Computed values

| Compound | Case | Theory | Remark | Result |
|---|---|---|---|---|
| EtSH adsorbed on TiN(111), with a full layer of NH in the places of the next N | molecularly adsorbed at 1.08 per nm² | rev-vdW-DF2 | not checked against measurements; an idealized termination | adsorption energy (negative if bound) -0.37 eV |
| SiH4 adsorbed on Si-terminated MnP-type RhSi(011) (axes b < a < c) | - | r²SCAN+rVV10//rev-vdW-DF2 | the same calculation in rev-vdW-DF2 missed its lab check | adsorption energy (negative if bound) -0.51 eV |
| XeF<sub>2</sub> on Ge(100)-(2×1) with each dimer atom capped by a single Cl | molecularly adsorbed at 0.78 per nm² | HSE06-D3//r²SCAN+rVV10 | not checked against measurements; at best metastable, as a reacted form is lower in r2SCAN+rVV10 | adsorption energy (negative if bound) -0.42 eV |
| (3-dimethylaminopropyl)dimethylindium adsorbed on hydroxylated α-Al2O3(0001), with 15.3 bridging OH per nm² | coverage 0.73 per nm², intact | rev-vdW-DF2//r²SCAN+rVV10 | not checked against measurements | adsorption energy (negative if bound) -0.64 eV |
| NiCp(NO) adsorbed on Al/Ni-terminated NiAl(110) | - | r²SCAN+rVV10//rev-vdW-DF2 | the same calculation in rev-vdW-DF2 missed its lab check | adsorption energy (negative if bound) -2.50 eV; formation energy (against Ni(s), CH4(g), NH3(g), H2O(g) and H2(g)) 7.89 eV |
| SiHCl<sub>3</sub>/β-Si<sub>3</sub>N<sub>4</sub>(0001) with 6.0 NH<sub>2</sub> and 6.0 NH per nm² | molecularly adsorbed at 0.67 per nm² | HSE06-D3//r²SCAN+rVV10 | not checked against measurements | adsorption energy (negative if bound) -0.74 eV |
| ZnEt2 adsorbed on bare monoclinic HfO2(001) | molecularly adsorbed at 0.95 per nm² | ωB97M-V//r²SCAN+rVV10 | not checked against measurements; the surface is metastable, as it has a lower form | adsorption energy (negative if bound) -1.97 eV |
| Hf(OiPr)4 adsorbed on amorphous SiO2 with 4.1 OH per nm² | coverage 0.34 per nm², intact | rev-vdW-DF2//r²SCAN+rVV10 | the same calculation in r2SCAN+rVV10 missed its lab check; one small patch, and a learned potential made the glass; counts from the monomer, though the vapour can be largely dimers; the surface is metastable, as it has a lower form; at best metastable, as a reacted form is lower in r2SCAN+rVV10 | adsorption energy (negative if bound) -1.44 eV |